DFT results

MS-B86bl predicts that a substitutional Si impurity at the P site (site 1 of 3) in trigonal Ga2In2P3Sb in P3m1, #156 (1 out of 12) (remark: doubtful) has a substitution energy of 1.27 eV.

GGA-PBEsol gives a neutral Ti vacancy defect in cubic Ti-Fe-In compound TiFe4In in F-43m, #216 (24-atom simulation cell) (remark: doubtful) a density of states within about 0.4 eV of the Fermi level of 0.878 states/eV per atom, a spin polarisation near the Fermi level of -11.51 %, a net spin moment of the cell of 25.98 μB and a largest spin moment on one atom of 1.809 μB.

HISS gives the (11-20) facet of trigonal Ba-Pd-Zn compound Ba6Pd2Zn in P-31m, #162 (t_film = 3.9 Å) a calculated band gap of 0.00 eV.

r²SCAN+SOC predicts that the (11-20) facet of hexagonal Zr-Cu-Al compound ZrCuAl in P-6m2, #187 (t_film = 4.2 Å) has a work function of 4.20 eV.

HSE12 gives tetragonal ordered Mg0.4Zn0.6Te in I-4m2, #119 a calculated smallest direct gap of 2.719 eV.

rev-vdW-DF2 predicts that neutral Ga on the Mo site in tetragonal Mo-Ni-Ga compound MoNi9Ga2 in P4/mmm, #123 (48-atom simulation cell) has a density of states within about 0.4 eV of the Fermi level of 0.811 states/eV per atom.

PET-MAD-S 1.6 (machine-learned potential) predicts that B19 TiPt in Pmma has a formation energy of -1.00 eV per atom.

r²SCAN gives cubic ordered Hf0.5Zr0.5Zn2 in F-43m, #216 a lattice constant a of 7.312 Å.

r²SCAN predicts that the (0 0 1) facet of orthorhombic Yb-Pd-Zn compound YbPdZn in Pnma, #62 (t_film = 11.7 Å) has a work function of 2.84 eV.

DFT-LDA predicts that a substitutional Cl impurity at the Te site in trigonal ordered CdSe0.5Te0.5 in P3m1, #156 (1 out of 9) has a calculated gap between filled and empty levels of 0.000 eV.

HSE gives the (010) surface of Zr6C2O in Pnnm (11.3 Å film) a density of states within about 0.2 eV of the Fermi level of 0.543 states/eV per atom.

HSE gives a substitutional Ge impurity at the Bi site in orthorhombic BiInO3 (bismuth indate) in Pnma, #62 (1 out of 8) a calculated widest gap near the Fermi level of 1.966 eV, a calculated gap between filled and empty levels of 1.966 eV, a net spin moment of the cell of 1 μB and a largest spin moment on one atom of 0.167 μB.

r²SCAN+rVV10 predicts that a substitutional Hf impurity at the Co site (site 1 of 2) in C14 Laves phase Co2Ta (1 out of 24) has a density of states within about 0.4 eV of the Fermi level of 1.203 states/eV per atom, a spin polarisation near the Fermi level of -17.62 %, a net spin moment of the cell of 33.68 μB and a largest spin moment on one atom of 1.714 μB.

MS2 gives rhombohedral Ti4BiSb3 (titanium bismuth antimonide) in R3, #146 (remark: doubtful: it includes the strain energy of another functional's geometry) a formation energy of -0.49 eV per atom.

BEEF-vdW predicts that monoclinic Co-Pt-Ni-Al compound CoPt3Ni2Al6 in C2/m, #12 (remark: not the ground state) has a density of states within about 0.4 eV of the Fermi level of 0.410 states/eV per atom, a spin polarisation near the Fermi level of -12.63 % and a largest spin moment on one atom of 0.981 μB.

r²SCAN predicts that a substitutional Ga impurity at the Zn site (8-fold site) in monoclinic Ir-Au-Zn compound Ir2AuZn3 in C2/m, #12 (1 out of 12) has a substitution energy of -0.26 eV.

r²SCAN+D3(BJ) predicts that a sheet of monoclinic Hf3S2Se6Ti in C2, #5 (layer number N = 1) has a cleavage energy of 0.36 J/m².

r²SCAN predicts that a substitutional As impurity at the Te site (site 1 of 3) in a sheet of ordered WSe0.5Te1.5 (1 out of 18) (remark: doubtful) has a substitution energy of 0.86 eV.

r²SCAN predicts that orthorhombic Hf2WTiO8 (hafnium tungsten titanium oxide) in Cmm2, #35 has a largest spin moment on one atom of 0.829 μB.

DD-r²SCANH predicts that Ba3Hf2MnO9 in P-3m1 has a magnetic moment of 0.20 μB per atom.

HSE gives a neutral Cu-on-Sc antisite in ScCu4P2 in P42/mnm (28-atom cell, from the pure elements) (remark: doubtful: it includes the strain energy of another functional's geometry) a formation energy of 3.62 eV.

GGA-PBEsol predicts that tetragonal Cs2F2I4Ru in I4/mmm, #139 has a magnetic moment of 0.22 μB per atom.

HSE gives a substitutional N impurity at the O site (4-fold site) in rhombohedral CaSc2MoO6 (calcium scandium molybdenum oxide) in R3, #146 (1 out of 24) a calculated gap between filled and empty levels of 1.954 eV, a net spin moment of the cell of 7 μB and a largest spin moment on one atom of 1.231 μB.

HSE predicts that a neutral Ti vacancy in TiIrGe in P-6m2 (36-atom cell) (remark: doubtful: the average over energy may be far from the value at the Fermi level itself, and can even change the other way) has a density of states within about 0.4 eV of the Fermi level of 0.503 states/eV per atom.

HSE gives MgO in Fm-3m a calculated widest gap near the Fermi level of 6.564 eV and a calculated gap between filled and empty levels of 6.564 eV. Experimentally, it has a band gap of 8.0 eV (probably optical gap).

r²SCAN predicts that Pd substituting for Pt in L12 Fe3Pt in Pm-3m (1 in 8) has a lattice constant a of 3.743 Å, a mean distance from the doped site to its 12 nearest neighbours of 2.642 Å and a change in volume per atom of -0.073 %.

MACE-MPA-0 (machine-learned potential) predicts that the (0 1 0) facet of orthorhombic In2O8SnTe in Cmmm, #65 (t_film = 10.5 Å) has a surface energy of 0.48 J/m².

r²SCAN predicts that the (11-20) facet of hexagonal U-Pt-Sn compound UPt2Sn in P6_3/mmc, #194 (t_film = 6.2 Å) (remark: doubtful: it includes the strain energy of another functional's geometry) has a surface energy of 1.11 J/m².

r²SCAN gives the (001) surface of SrAg2GeS4 in I222 (11.4 Å film) an ionization energy of 5.17 eV.

PBEsol+D3 gives a neutral In vacancy defect (site 1 of 3) in triclinic AlAs2In3Sb2 in P1, #1 (32-atom simulation cell) a calculated gap between filled and empty levels of 0.000 eV.

r²SCAN+D3(BJ) predicts that the (10-10) surface of Mg3Y3CuGe2 in P-62m (12.4 Å film) has a density of states within about 0.2 eV of the Fermi level of 0.453 states/eV per atom.

HSE predicts that the (1 0 0) facet of tetragonal GeK2MgSe4 in I-42m, #121 (t_film = 11.9 Å) has a calculated smallest direct gap of 3.197 eV.